DFT results

* InNiO3 [Pnma]: HSE06 net spin moment 0.20 μ_B/atom
* Fe3Co4 [I4/mmm]: r2SCAN net spin moment 2.25 μ_B/atom
* MnS2 [P-3m1], sheet, 3 layers: r2SCAN+rVV10 net spin moment 1.00 μ_B/atom
* ZrFeNi<sub>2</sub>Pd<sub>2</sub> [No. 44]: LAK net spin moment 0.64 μ_B/atom
* MoPt6Ni5 [Immm], (001) surface, 17.1 Å film: PBEsol net spin moment 0.21 μ_B/atom
* MgTb [Pm-3m], (110) surface, 8.0 Å film: r2SCAN net spin moment 3.45 μ_B/atom
* TiVO<sub>4</sub> [No. 51], (001) surface plane, 9.4 Å thin film: LDA net spin moment 0.16 μ_B/atom
* Co<sub>3</sub>Si [No. 139], (100) surface plane, 5.3 Å thin film: HSE06 net spin moment 1.24 μ_B/atom
* Ca<sub>2</sub>IrGaO<sub>6</sub> [No. 12]: PBEsol net spin moment 0.16 μ_B/atom
* ZnMoF6 [C2/m]: r2SCAN+rVV10 net spin moment 0.25 μ_B/atom
* Zr<sub>6</sub>FeCo<sub>5</sub> [No. 65]: PBEsol+SOC net spin moment 0.38 μ_B/atom
* W<sub>2</sub>VSnS<sub>8</sub> [No. 44]: LDA net spin moment 0.07 μ_B/atom